Simulation summary

Boltzmann equation in r²SCAN run on CoS (space group F-43m), temperature: 300 finished: ⟨Γ/ω⟩ (phonon BTE, r2SCAN, 300 K) = 0.80 %, coherence fraction κ_C/(κ_P + κ_C) at 300 K from r2SCAN BTE calculations = 0.00 %
r²SCAN+U run on Cu₂Pd₃O₅ (space group P4₂/m), temperature: 300 (remark: without scattering by spins) finished: largest principal value of the r2SCAN+U BTE lattice thermal conductivity tensor at 300 K = 48.62 W/m·K, average lattice thermal conductivity of the isotopically pure crystal at 300 K (BTE, r2SCAN+U) = 50.66 W/m·K, κ_L along a at 300 K (BTE, r2SCAN+U) = 48.62 W/m·K, lattice contribution to the thermal conductivity along b at 300 K (Peierls–Boltzmann equation, r2SCAN with a Hubbard U correction) = 48.62 W/m·K, c-axis lattice thermal conductivity at 300 K from the Boltzmann transport equation with r2SCAN+U = 46.33 W/m·K
DFT (r2SCAN) run on Li₄CuZnSi₂ (space group P-6m2) finished: volume = 15.2 Å^3/atom
hybrid DFT (HSE06) run on LaDyTi2O5S2 (space group I4mm) (remark: 4f levels left out) finished: calculated minimum direct energy gap = 1.87 eV, calculated E_g (with SOC) = 1.80 eV